Calculated properties

H at an O vacancy site in amorphous In Sn oxide with In and Sn in the atomic ratio 1:1, averaged over sites | HISS (remark: a learned potential made the glass; not checked against measurements; leaves out levels buried in the valence band, so may be too shallow; some of its traps are shallow in r2SCAN, and may ionise in a larger cell) | occupied KS defect level relative to the CBM, charge state -1: -1.07 eV
interstitial H in a non-crystalline In-W-Zn mixed oxide (In:W:Zn = 3:1:2 by moles of metal), averaged over sites | DFT-r2SCAN (remark: a learned potential made the glass; not checked against measurements; leaves out levels buried in the valence band, so may be too shallow) | filled KS level relative to the conduction band edge, charge state -1, as a hydroxyl next to two trapped electrons: -0.92 eV
interstitial H in amorphous In-Ga-Mg oxide (In:Ga:Mg = 1:1:1), mean over sites | DFT-r2SCAN (remark: a learned potential made the glass; not checked against measurements; leaves out levels buried in the valence band, so may be too shallow; some of its traps are shallow in r2SCAN, and may ionise in a larger cell) | filled KS level relative to the conduction band edge, charge state -1, as a hydroxyl next to two trapped electrons: -0.74 eV
an O vacancy in amorphous In-Al-Zn oxide (In:Al:Zn = 3:1:2), mean over 5 sites with 3 In + 1 Zn around the O site | DFT-HSE06 (remark: a learned potential made the glass; probably too shallow; leaves out levels buried in the valence band; some of its traps are shallow in r2SCAN, and may ionise in a larger cell) | occupied KS defect level relative to the CBM, charge state 0: -1.40 eV
V_O in amorphous In-Y-O (In:Y = 5:1 at. ratio), averaged over sites | DD-PBE0 (remark: a learned potential made the glass; leaves out levels buried in the valence band, so may be too shallow; some of its traps are shallow in r2SCAN, and may ionise in a larger cell) | occupied KS defect level relative to the CBM, charge state 0: -1.58 eV
V_O in amorphous In-Hf-O (In:Hf = 5:1 at. ratio), averaged over sites | HSE06 (relaxed in HSE06) (remark: a learned potential made the glass; probably too shallow; leaves out levels buried in the valence band, so may be too shallow; some of its traps are shallow in r2SCAN, and may ionise in a larger cell) | occupied KS defect level relative to the CBM, charge state 0: -1.21 eV